Simulation summary

compound	space group	functional	hull distance [meV/atom]	crystal binding energy relative to isolated atoms [eV atom⁻¹]	density [g/cm3]	energy of formation including the spin-orbit interaction [eV atom⁻¹]
Tl2Zr(AsO4)2	P-3	r2SCAN	18	4.79	5.51	-1.812